Simulation summary

When 1L-MoSe2 in contact with Ta(111) is calculated with r2SCAN+rVV10 with HSE06 band edges (remark: this method failed a lab check: a barrier's change between two contacts, against spectra), the electron barrier is 0.726 eV and the hole barrier is 1.08 eV.
When a tetragonal Ta5Si3(110)/rhombohedral RbLaSe2(10-11) Schottky contact is calculated with r2SCAN+rVV10 with HSE06 band edges (remark: this method failed a lab check: a barrier's change between two metals on one substrate), the electron barrier is 0.211 eV and the hole barrier is 2.66 eV.